DFT results

| crystal | system | method | remark | result |
|---|---|---|---|---|
| the reaction CH3CH(CH2)NCHCNC(CH3)CH3* → CH3CH(CH)NCHCNC(CH3)CH3* + H* on Co/Si-terminated CoSi2(110) | - | harmonic transition-state theory on optB88-vdW//rev-vdW-DF2 | the same calculation in rev-vdW-DF2 missed its lab check on barriers | log10 of the forward rate constant in s⁻¹ (200 °C) 8.3; log10 of the forward rate constant in s⁻¹ (300 °C) 9.1; log10 of the forward rate constant in s⁻¹ (400 °C) 9.8; log10 of the backward rate constant in s⁻¹ (300 °C, per site at unit coverages) 9.7 |
| bond-breaking step N$_2$H$_4$* → NH$_2$NH* + hydrogen adatom on molybdenum (110) with a preadsorbed C$_6$H$_6$ density of 1.7 nm⁻² | in-plane cell area 1.75 nm² | harmonic transition-state theory on RPBE//rev-vdW-DF2 | - | log10 of the forward rate constant in s⁻¹ (200 °C) 7.9; log10 of the forward rate constant in s⁻¹ (300 °C) 8.7; log10 of the forward rate constant in s⁻¹ (400 °C) 9.3; log10 of the backward rate constant in s⁻¹ (300 °C, per site at unit coverages) -1.6 |
| the reaction Ni(CH2CHCH2)* → Ni(CH2CHCH)* + H* on Al-terminated NiAl(100) | - | harmonic transition-state theory on r²SCAN+rVV10//rev-vdW-DF2 | the same calculation in rev-vdW-DF2 missed its lab check on barriers | log10 of the forward rate constant in s⁻¹ (200 °C) 5.0; log10 of the forward rate constant in s⁻¹ (300 °C) 6.4; log10 of the forward rate constant in s⁻¹ (400 °C) 7.4; log10 of the backward rate constant in s⁻¹ (300 °C, per site at unit coverages) 5.2 |
| reaction (CH3)2NNH2* → N(CH3)2* + NH2* on Ru(0001) precovered with 1.9 (MeCp) per nm² | in-plane cell area 1.59 nm² | harmonic transition-state theory on optB88-vdW//rev-vdW-DF2 | the same calculation in rev-vdW-DF2 missed its lab check on clean surfaces' barriers; may be too fast, as any rise to the separated fragments isn't counted | log10 of the forward rate constant in s⁻¹ (200 °C) 10.9; log10 of the forward rate constant in s⁻¹ (300 °C) 11.3; log10 of the forward rate constant in s⁻¹ (400 °C) 11.6 |